## MgSrCu2 in P63/mmc, on the lattice of MgLaCu2
HISS results
calculated band-gap energy: 0.00 eV

## trigonal Ca2S3Y in P-3m1, No. 164, +3% uniaxial strain along [0001]
DFT-HSE06 results
electronic density of states near the Fermi level (within about 0.2 eV): 0.197 states/eV per atom
E_strain: 6.199 meV per atom
σ_uniaxial (tensile > 0): 3.021 GPa

## Ba2MnZn2P2O2 in I4/mmm, on the lattice of Ba2MnZn2As2O2
DFT-r2SCAN results
mean NN distance: 2.441 Å
average P-site bond length (4 nearest neighbors): 2.517 Å

## monoclinic H2La2SSeTe2 in Pm, No. 6
MACE-MPA-0 (machine-learned potential) results
E_form: -1.11 eV per atom